| Crystal | Case | Theory | Remark | Result |
|---|---|---|---|---|
| Mo(110), with half a layer of O in threefold hollows (2×1) | surface Mo atom (bonded to 2 O and 10 Mo, and to O of the adsorbate; 1.1 Å below the adsorbate-free surface's top heavy atom) beside intact adsorbed MeOH, coverage 0.89 per nm² | r²SCAN+rVV10 | - | length of the shortest molybdenum–oxygen bond 2.04 angstrom; maximum Mo–O bond length 2.09 angstrom; shortest Mo–Mo bond 2.59 angstrom; largest bond length d(Mo–Mo) 3.17 angstrom; interatomic distance of the Mo-O bond (substrate to adsorbate) 2.40 angstrom |
| clean Cu(111) surface | Mo atom (in ClMoO2; bonded to 2 O and Cl, and to Cu of the surface) of the adsorbed product of the step MoO2Cl2 → MoO2Cl* + Cl*, coverage 1.14 per nm² | r²SCAN+rVV10 | the product may have lower forms | length of the shortest molybdenum–oxygen bond 1.73 angstrom; maximum Mo–O bond length 1.74 angstrom; bond distance R(Mo–Cl) 2.26 angstrom; interatomic distance of the Mo-Cu bond (adsorbate to substrate) 2.46 angstrom; height along the surface normal, measured from the adsorbate-free slab's topmost heavy atom 2.2 angstrom |